Computed values

[GGA-PBEsol] Pb4 S2 Se1 Te1 (P3m1): wavenumber of the lowest-lying optical phonon at the Brillouin zone centre (negative if imaginary) = 21.58 1/cm
[PET-MAD-S 1.6 (machine-learned potential)] Bi2 Ca1 Pd4 Zr1 (R-3m): wavenumber of the lowest-lying optical phonon at the Brillouin zone centre (negative if imaginary) = -30.36 1/cm
[GFN1-xTB (tight binding)] BN (P-6m2): wavenumber of the lowest-lying optical phonon at the Brillouin zone centre (negative if imaginary) = 10.17 1/cm
[EAM (force field)] Ag2 Al1 Cu1 (I-4m2): wavenumber of the lowest-lying optical phonon at the Brillouin zone centre (negative if imaginary) = 127.7 1/cm
[r²SCAN] Mg4 Se1 Te3 (Pm): wavenumber of the lowest-lying optical phonon at the Brillouin zone centre (negative if imaginary) = 43.19 1/cm, direction-averaged optical dielectric constant = 4.823, n_∞ (orientational average) = 2.196
[DFT-LDA] molybdenum phosphide (MoP) (P6_3/mmc), biaxially strained by +3% in the (0001) plane: wavenumber of the lowest-lying optical phonon at the Brillouin zone centre (negative if imaginary) = 177.1 1/cm
[r²SCAN] potarite (PdHg), biaxially strained by +4.5% in the (001) plane: wavenumber of the lowest-lying optical phonon at the Brillouin zone centre (negative if imaginary) = 129.1 1/cm
[PET-OMat-S (machine-learned potential)] Co2 Ni3 Pd1 Ru2 (Pmm2): wavenumber of the lowest-lying optical phonon at the Brillouin zone centre (negative if imaginary) = 117.2 1/cm
[SevenNet-0 (machine-learned potential)] Hf1 N4 Nb2 Ta1 (P4/mmm): wavenumber of the lowest-lying optical phonon at the Brillouin zone centre (negative if imaginary) = -157.5 1/cm
[AM05] La1 P2 Pd2 (I4/mmm): wavenumber of the lowest-lying optical phonon at the Brillouin zone centre (negative if imaginary) = 97.25 1/cm
[GGA-PBEsol] SiSn (R-3m), +1% biaxial strain in the (11-20) plane: wavenumber of the lowest-lying optical phonon at the Brillouin zone centre (negative if imaginary) = 53.60 1/cm
[r2SCAN+D3(BJ)] As2 In3 P1 (Imm2): wavenumber of the lowest-lying optical phonon at the Brillouin zone centre (negative if imaginary) = 54.74 1/cm
[r²SCAN] zinc-blende manganese mononitride, biaxially strained by +2% in the (110) plane: wavenumber of the lowest-lying optical phonon at the Brillouin zone centre (negative if imaginary) = 478.7 1/cm
[GGA-PBEsol] orthorhombic Ca2Si (Pnma), -3% uniaxial strain along [010]: wavenumber of the lowest-lying optical phonon at the Brillouin zone centre (negative if imaginary) = 93.17 1/cm
[GGA-PBE] α-LiAlO2 (R-3m): wavenumber of the lowest-lying optical phonon at the Brillouin zone centre (negative if imaginary) = 230.8 1/cm, direction-averaged optical dielectric constant = 3.101
[GGA-PBEsol] S1 Sn3 Te2 (P-3m1), uniaxially strained by +2% along [0001]: wavenumber of the lowest-lying optical phonon at the Brillouin zone centre (negative if imaginary) = 15.05 1/cm
[PBE+D3(BJ)] S3 Se1 W2 (P3m1), under 1.5 GPa: wavenumber of the lowest-lying optical phonon at the Brillouin zone centre (negative if imaginary) = 33.55 1/cm, direction-averaged optical dielectric constant = 12.45, n_∞ (orientational average) = 3.529
[MACE-MPA-0 (machine-learned potential)] Co1 Ru3 Si8 (Cmmm) (remark: doubtful: it relaxed to a cell whose proportions differ from the given one's by over 8%): wavenumber of the lowest-lying optical phonon at the Brillouin zone centre (negative if imaginary) = 64.55 1/cm
[GGA-PBEsol] Mo2 S1 Se3, 2D form, biaxial strain ε_∥ = +1.5%: wavenumber of the lowest-lying optical phonon at the Brillouin zone centre (negative if imaginary) = 112.0 1/cm
[GGA-PBEsol] TiPdSn (F-43m), on the lattice of HfPdSn: wavenumber of the lowest-lying optical phonon at the Brillouin zone centre (negative if imaginary) = 169.0 1/cm, birefringence (n_e − n_o) = 0.000
[PET-MAD-S 1.6 (machine-learned potential)] cryolite-type Na3LuF6: wavenumber of the lowest-lying optical phonon at the Brillouin zone centre (negative if imaginary) = -55.55 1/cm
[PET-MAD-S 1.6 (machine-learned potential)] Al3 B2 Ga1 P6 (Cm): wavenumber of the lowest-lying optical phonon at the Brillouin zone centre (negative if imaginary) = 106.9 1/cm
[GGA-PBEsol] As1 Bi1 Ca1 Mg2 (P3m1): wavenumber of the lowest-lying optical phonon at the Brillouin zone centre (negative if imaginary) = 81.71 1/cm
[PET-OMAD-S (machine-learned potential)] Hg1 Te2 Zn1 (P3m1), using the CdZnTe2 cell parameters: wavenumber of the lowest-lying optical phonon at the Brillouin zone centre (negative if imaginary) = 24.01 1/cm